Compound & System & Functional & Remark & s-electron gain inside the atomic sphere vs. the same atom with no defect \\
\hline
a-InGaZnO4 & Ga atom (with a share of the trapped electrons; neighbours O at 1.86, 1.86 and 1.94 Å; nearest metal Ga at 2.46 Å; 3.51 Å from the defect) at an O vacancy holding one H (charge -1; as H on metal; the missing O was bonded to 2 In and 2 Zn; nearest metals In at 2.0 Å, Zn at 2.0 Å, In at 2.5 Å, Zn at 2.8 Å and Ga at 3.6 Å) & r²SCAN & a learned potential made the glass; it may ionize in a larger cell; metals trap two of the electrons, and in HSE06 such forms are almost never as stable as charge +1 & 0.09 \\
a-Ga2O3 & Ga atom (with a share of the trapped electrons; neighbours O at 1.88, 1.94 and 1.95 Å; nearest metal Ga at 2.41 Å; 3.75 Å from the defect) at interstitial H (charge -1; as a hydroxyl; nearest metals Ga at 2.2 Å, Ga at 2.7 Å, Ga at 3.0 Å, Ga at 3.2 Å and Ga at 3.3 Å) & r²SCAN & a learned potential made the glass; metals trap two of the electrons, and in HSE06 such forms are almost never as stable as charge +1; includes a lasting rearrangement of the glass & 0.16 \\
a-In-Zn-O (cation ratio In:Zn = 1:3) & Zn atom (with a share of the trapped electrons; neighbours O at 2.01, 2.05 and 2.05 Å; nearest metal Zn at 2.45 Å; 4.82 Å from the defect) at interstitial H (charge -1; as a hydroxyl; nearest metals Zn at 2.3 Å, Zn at 2.5 Å, Zn at 2.6 Å, In at 2.7 Å and Zn at 3.0 Å) & r²SCAN & a learned potential made the glass; it may ionize in a larger cell; metals trap two of the electrons, and in HSE06 such forms are almost never as stable as charge +1 & 0.10 \\
a-Ga-Zn-O (cation ratio Ga:Zn = 5:1) & Ga atom (with a share of the trapped electrons; neighbours O at 1.85, 1.88 and 1.91 Å; nearest metal Ga at 2.48 Å; 3.45 Å from the defect) at interstitial H (charge -1; as a hydroxyl; nearest metals Ga at 2.6 Å, Zn at 2.7 Å, Ga at 3.1 Å, Ga at 3.2 Å and Ga at 3.3 Å) & r²SCAN & a learned potential made the glass; metals trap two of the electrons, and in HSE06 such forms are almost never as stable as charge +1; includes a lasting rearrangement of the glass & 0.07 \\
amorphous phase of In-Ga-Zn-O with 2:1:3 cation stoichiometry & Ga atom (with a share of the trapped electrons; neighbours O at 1.80, 1.88 and 1.91 Å; nearest metal In at 2.87 Å; 1.67 Å from the defect) at an O vacancy (charge 0; the missing O was bonded to 2 In, 1 Ga and 1 Zn; nearest metals Ga at 1.7 Å, In at 2.1 Å, In at 2.4 Å, Zn at 2.7 Å and Zn at 2.9 Å) & r²SCAN & a learned potential made the glass; it may ionize in a larger cell & 0.09 \\
amorphous In-Ga-Zn oxide (In:Ga:Zn = 4:1:1) & In atom (with a share of the trapped electrons; neighbours O at 2.15, 2.16, 2.30, 2.37 and 2.48 Å; nearest metal In at 2.82 Å; 2.36 Å from the defect) at interstitial H (charge -1; as a hydroxyl; nearest metals In at 2.4 Å, Zn at 2.5 Å, In at 2.5 Å, In at 2.8 Å and In at 2.9 Å) & r²SCAN & a learned potential made the glass; metals trap two of the electrons, and in HSE06 such forms are almost never as stable as charge +1; includes a lasting rearrangement of the glass & 0.07 \\
a-Ga-Zn-O (cation ratio Ga:Zn = 1:5) & Zn atom (with a share of the trapped electrons; neighbours O at 1.97, 1.97 and 2.17 Å; nearest metal Zn at 2.53 Å; 2.25 Å from the defect) at an O vacancy (charge 0; the missing O was bonded to 4 Zn; nearest metals Zn at 1.5 Å, Zn at 1.6 Å, Zn at 2.3 Å, Zn at 2.4 Å and Zn at 3.6 Å) & r²SCAN & a learned potential made the glass & 0.06 \\
amorphous phase of In-Ga-Zn-O with 3:1:2 cation stoichiometry & In atom (with a share of the trapped electrons; neighbours O at 2.15, 2.16, 2.23, 2.27 and 2.30 Å; nearest metal In at 2.96 Å; 4.3 Å from the defect) at interstitial H (charge -1; as a hydroxyl; nearest metals In at 2.7 Å, In at 2.8 Å, In at 2.8 Å, Ga at 2.9 Å and Zn at 3.3 Å) & r²SCAN & a learned potential made the glass; it may ionize in a larger cell; metals trap two of the electrons, and in HSE06 such forms are almost never as stable as charge +1 & 0.08 \\
amorphous In-Zn oxide (In:Zn = 1:1) & In atom (with a share of the trapped electrons; neighbours O at 2.12, 2.13, 2.17, 2.23 and 2.28 Å; nearest metal Zn at 2.82 Å; 2.1 Å from the defect) at an O vacancy (charge 0; the missing O was bonded to 3 In and 1 Zn; nearest metals Zn at 1.9 Å, In at 2.1 Å, In at 2.2 Å, In at 2.7 Å and Zn at 3.3 Å) & r²SCAN & a learned potential made the glass; the structure isn't a minimum in HSE06; it may ionize in a larger cell & 0.06 \\
a-In-Ga-O (cation ratio In:Ga = 1:1) & In atom (with a share of the trapped electrons; neighbours O at 2.15, 2.23, 2.31, 2.48, 2.56 and 2.58 Å; nearest metal In at 2.87 Å; 3.04 Å from the defect) at interstitial H (charge -1; as a hydroxyl; nearest metals In at 2.7 Å, In at 2.7 Å, Ga at 2.9 Å, In at 3.0 Å and In at 3.0 Å) & r²SCAN & a learned potential made the glass; metals trap two of the electrons, and in HSE06 such forms are almost never as stable as charge +1 & 0.14 \\
amorphous phase of In-Ga-Zn-O with 1:1:2 cation stoichiometry & In atom (with a share of the trapped electrons; neighbours O at 2.13, 2.18, 2.22 and 2.25 Å; nearest metal Ga at 2.86 Å; 1.76 Å from the defect) at an O vacancy (charge 0; the missing O was bonded to 1 In, 1 Ga and 1 Zn; nearest metals Ga at 1.4 Å, In at 1.8 Å, Zn at 2.4 Å, Zn at 3.2 Å and Zn at 3.3 Å) & r²SCAN & a learned potential made the glass & 0.07 \\
amorphous In-Ga oxide (In:Ga = 1:2) & In atom (with a share of the trapped electrons; neighbours O at 2.11, 2.14 and 2.20 Å; nearest metal Ga at 2.69 Å; 3.51 Å from the defect) at interstitial H (charge -1; as a hydroxyl; nearest metals Ga at 2.5 Å, In at 2.6 Å, Ga at 2.6 Å, In at 2.8 Å and Ga at 2.9 Å) & r²SCAN & a learned potential made the glass; metals trap two of the electrons, and in HSE06 such forms are almost never as stable as charge +1; includes a lasting rearrangement of the glass & 0.15 \\